Calculated properties

PdNi (R-3m, no. 166), (10-10)-oriented surface, 3.8-Å-thick slab by DFT (PBEsol) → work function 4.98 eV
Sb2S3 (R-3m, no. 166), 2D sheet, thickness of 2 layers by PBE+D3(BJ) → hole mass (harmonic mean over directions) 0.818 m_e
Ti4C3N (Pm-3m, no. 221), neutral nitrogen vacancy (V(N)), 32-atom supercell by r2SCAN meta-GGA → density of states within about 0.4 eV of the Fermi level 0.249 states/eV per atom
PtPdGeSi (P21/m, no. 11), (010)-oriented surface, 7.2-Å-thick slab by PET-MAD-S 1.6 (machine-learned potential) → surface energy 1.34 J/m2
A7 Sb by DFT-LDA → density of states within about 0.4 eV of the Fermi level 0.215 states/eV per atom
MgZn5O6 (R3, no. 146), neutral zinc vacancy (V(Zn)) (site 2 of 3), 24-atom supercell, elemental reference states by PW91 (remark: doubtful: it includes the strain energy of another functional's geometry) → formation energy 6.01 eV
Ta3B4 (Immm, no. 71) by DFT (PBEsol) → density of states within about 0.4 eV of the Fermi level 0.270 states/eV per atom
SnGeO4 (Pmn21) by DFT-LDA → volume 10.4 Å³/atom